DFT results

Compound & Space group & System & Functional & Remark & Result \\
\hline
V5Fe & Cmmm & - & WC & - & calculated band gap 0.00 eV \\
AgCu2AuSn2 & I4mm & +1.8% shear strain between [110] and [001] & HSE06 & - & density of states within about 0.2 eV of the Fermi level 0.274 states/eV per atom; energy relative to the unstrained cell 0.168 meV/atom; shear stress 0.206 GPa \\
CdBeSSe & P$\bar{4}$m2, tetragonal & - & HSE06 & - & calculated band gap 2.69 eV \\
rubidium gold silicide (RbAu$_{3}$Si) & R3m, rhombohedral & +0.5% equibiaxial strain in (11$\bar{2}$0) & r2SCAN & - & lowest optical phonon at the zone centre (negative if imaginary) 47.00 cm⁻¹ \\
barium silver sulfide (BaAg$_{2}$S$_{2}$) & I4$_{1}$/amd, tetragonal & - & vdW-DF & - & calculated band gap 2.18 eV \\
omega-phase Ti & - & uniaxial [0001] strain of -1.5% & HSEsol & without LO-TO splitting & highest zone-center phonon frequency 260 cm⁻¹ \\
ordered Ga$_{0.25}$Al$_{0.75}$P$_{0.75}$Sb$_{0.25}$ & Pmm2, orthorhombic & - & OFR2 & doubtful & mean electron effective mass 0.31 electron masses \\
ZnHfN2 & I-42d & +0.8% biaxial strain in the (001) plane & QSGW & - & calculated band gap 3.86 eV \\
Ga$_{2}$S$_{2}$Se & Imm2, orthorhombic & - & PBEsol & - & volume 22.2 Å³ per atom \\
MgAlGaSnAs4 & I-4 & at 2 GPa & HISS & without LO-TO splitting & highest zone-center phonon frequency 359 cm⁻¹ \\
SrCaMgAsSb & Cmc2$_{1}$, orthorhombic & - & LDA & - & hole mass (harmonic mean over directions) 0.472 m_e \\
Hf3VCN2 & I4mm & - & r2SCAN & - & volume 12.7 Å³ per atom \\
GaAl5P6 & P-4m2 & - & r2SCAN & doubtful: the differences between the cells may be largely numerical noise or rounding & lowest optical phonon at the zone centre (negative if imaginary) 89.46 cm⁻¹ \\
HfNb$_{2}$CN$_{2}$ & Immm, orthorhombic & - & r2SCAN+SOC & - & density of states within about 0.2 eV of the Fermi level 0.365 states/eV per atom \\
KGaSSe & C2/m & - & SCAN+rVV10 & - & mean electron effective mass 0.94 electron masses \\
Pb6MgSe7 & I4/mmm & on the lattice of Pb6CdSe7 & PBEsol & without LO-TO splitting & highest zone-center phonon frequency 245 cm⁻¹ \\
ordered SrS$_{0.8}$Se$_{0.2}$ & C2/m, monoclinic & - & PET-OMat-S (machine-learned potential) & - & lowest optical phonon at the zone centre (negative if imaginary) 76.17 cm⁻¹; mean lattice thermal conductivity at 300 K 5.265 W/(m K); mean lattice thermal conductivity at 300 K with a single isotope of each element 5.308 W/(m K) \\
lanthanum scandium indium nitride (La$_{2}$Sc$_{3}$In$_{2}$N$_{7}$) & R3m, rhombohedral & - & MACE-MPA-0 (machine-learned potential) & without LO-TO splitting & highest zone-center phonon frequency 556 cm⁻¹ \\
sodium calcium cadmium antimonide (NaCaCdSb) & F$\bar{4}$3m, cubic & - & PBEsol+D3(BJ) & - & calculated smallest direct gap 0.260 eV \\
intermetallic YTi$_{5}$Al$_{4}$ & P4/mmm, tetragonal & - & HSE06 & - & volume 17.4 Å³ per atom \\
indium gallium aluminum antimonide (In$_{2}$GaAl$_{3}$Sb$_{6}$) & C222, orthorhombic & - & PBEsol & without LO-TO splitting & highest zone-center phonon frequency 312 cm⁻¹ \\
zinc hafnium oxide (ZnHfO$_{3}$) & Pnma, orthorhombic & - & r2SCAN & - & volume 11.3 Å³ per atom \\
gold chromium oxide (Au$_{2}$CrO$_{2}$) & P$\bar{3}$m1, trigonal & -1% equibiaxial strain in (0001) & r2SCAN & - & spin polarisation near the Fermi level 86.11 %; largest spin moment on one atom 2.392 μB; energy relative to the unstrained cell 2.539 meV/atom; mean in-plane stress, positive in tension -3.152 GPa \\
potassium sodium gallium iodide (K$_{2}$NaGaI$_{4}$) & P2/m, monoclinic & - & r2SCAN & - & lattice constant a 8.356 Å; lattice constant b 4.809 Å; lattice constant c 8.382 Å; density 3.544 g/cm³; mean distance to the nearest neighbour 3.357 Å; β of the conventional cell 109.3 ° \\